Computed values

## Cs6WP4 (space group P63mc)
r2SCAN+SOC results
spin splitting ΔEVB: 0.00 meV
energy separation of the spin-split conduction bands: 0.00 meV

## Hf5Ti (space group Imm2)
r²SCAN results
nearest-neighbour bond length d(Hf–Ti): 2.79 Å
distance between nearest hafnium atoms: 2.87 Å

## Hf4C2TeS (space group P-6m2)
r²SCAN results
per-atom electron population of the occupied Te(5p) states: 4.3
tellurium 5p band centre (filled states only, Fermi level at zero): -4.59 eV
per-atom electron population of the occupied S(3p) states: 4.6
sulfur 3p band centre (filled states only, Fermi level at zero): -5.59 eV

## monoclinic K2Zn3(SeO3)4 (space group C2/c)
HSE06 results
calculated bandgap energy: 5.7 eV